Calculated properties

| Crystal | Case | Theory | Remark | Result |
|---|---|---|---|---|
| clean W(110) surface | reaction [C6H5N]H* + SiH3(NSi2H6) → [C6H5N]SiH3* + disilazane at a full inhibitor layer of aniline (bound by aniline → C6H6N* + ½ H2; 2.7 per nm²), cell footprint 1.48 nm², gas pressure set to 10 Pa | transition-state theory on rev-vdW-DF2//r2SCAN+rVV10 | not checked against measurements; from a constrained structure, not a true saddle; with estimated vibrations | log10 of the rate constant of the reaction from the adsorbed state in s⁻¹ (250 °C) 4.5 |
| clean (100)-oriented TiN surface | reaction [C4H10O3Si]H* + RuO4 → [C4H10O3Si]ORuO2(OH)* at a full inhibitor layer of butyltrihydroxysilane (bound by Si(nBu)(OH)3 → SiC4H11O3* + ½ H2; 5.6 per nm²), cell footprint 1.78 nm², gas pressure set to 10 Pa | transition-state theory on r2SCAN+rVV10 | not checked against measurements; with estimated vibrations | Arrhenius activation energy of the reaction from the adsorbed state (250 °C) 1.15 eV; log10 of the prefactor of the reaction from the adsorbed state in s⁻¹ (250 °C) 10.8; log10 of the rate constant of the reaction from the adsorbed state in s⁻¹ (250 °C) -0.3; log10 of the reverse rate constant in s⁻¹ (250 °C) -8.0; log10 of the reaction probability per collision (250 °C) -10.6 |
| bare Cu(111) | reaction RuO4 → RuO3* + O* at a full inhibitor layer of 1-octanethiol (bound by OctSH → C8H17S* + ½ H2; 6.1 per nm²), less one molecule per cell,, 1.48 nm² cell | r2SCAN+rVV10 | an unconfirmed saddle; its electronic state is in doubt | reacting Ru-O distance at the transition state 2.44 Å; reacting Ru-Cu distance at the transition state 3.27 Å; reacting O-Cu distance at the transition state 1.98 Å |
| amorphous SiO2 with 4.1 OH per 100 Å² of surface | reaction O-H* + Ni(dmap)2 → O-Ni(dmap)* + Hdmap (Ni(dmap)2 = bis(1-dimethylamino-2-propoxo)nickel), cell footprint 1.45 nm², gas pressure set to 10 Pa | transition-state theory on optB88-vdW//r2SCAN+rVV10 | r2SCAN+rVV10 missed its lab check on sticking probabilities; a spin crossing wasn't calculated; a structure isn't fully relaxed; an unconfirmed saddle; its electronic state is in doubt; one patch of a glass that a learned potential made; the path was followed in a higher electronic state; the slab has a lower form; with estimated vibrations | Arrhenius activation energy of the reaction from the adsorbed state (250 °C) 0.57 eV; log10 of the rate constant of the reaction from the adsorbed state in s⁻¹ (250 °C) 4.4; log10 of the reverse rate constant in s⁻¹ (250 °C) 11.4; log10 of the reaction probability per collision (250 °C) 0.0 |
| amorphous HfO2 with 6.7 OH per 100 Å² of surface | reaction O-H* + ZrCp(NMe2)3 → O-Zr(C5H5)(NMe2)2* + HNMe2 (ZrCp(NMe2)3 = (cyclopentadienyl)tris(dimethylamido)zirconium) at a full inhibitor layer of (dimethylamino)trimethylsilane (bound by SiMe3(NMe2) + H* → SiC3H9* + C2H7N; 2.5 per nm²), cell footprint 1.19 nm², gas pressure set to 10 Pa | transition-state theory on optB88-vdW//r2SCAN+rVV10 | not checked against measurements; a surface atom is drawn up, over an unknown barrier; an unconfirmed saddle; one patch of a glass that a learned potential made; with estimated vibrations | Arrhenius activation energy of the reaction from the adsorbed state (250 °C) 1.98 eV; log10 of the rate constant of the reaction from the adsorbed state in s⁻¹ (250 °C) -9.4; log10 of the reverse rate constant in s⁻¹ (250 °C) 4.6; log10 of the reaction probability per collision (250 °C) -19.0 |
| clean Ru(0001) surface | reaction HfCl4 → HfCl4* (between the inhibitors) at a full inhibitor layer of (dimethylamino)dimethyl(octyl)silane (bound by SiMe2(nOct)(NMe2) → SiC12H28N* + ½ H2; 1.9 per nm²), less one molecule per cell,, cell footprint 1.57 nm², gas pressure set to 10 Pa | transition-state theory on r2SCAN+rVV10 | not checked against measurements; from a constrained structure, not a true saddle; the inhibitors move aside, over an unknown barrier; the reference layer relaxed to a lower form; the top may be a constrained point on the way into the layer; with estimated vibrations | log10 of the net rate per site in s⁻¹, ignoring competing reactions (150 °C) 4.2; log10 of the net rate per site in s⁻¹, ignoring competing reactions (250 °C) 4.1; log10 of the net rate per site in s⁻¹, ignoring competing reactions (350 °C) 4.0 |
| β-Si3N4(0001) covered with Cl (6.0 nm⁻²) and NH (6.0 nm⁻²) | reaction N-H* + RuCp2 → N-Ru(C5H5)* + CpH (RuCp2 = bis(cyclopentadienyl)ruthenium), 1.50 nm² supercell | r2SCAN+rVV10 | - | Bader charge of the reacting H atom at the transition state 0.38 e; Bader charge of the reacting Ru atom at the transition state 0.73 e |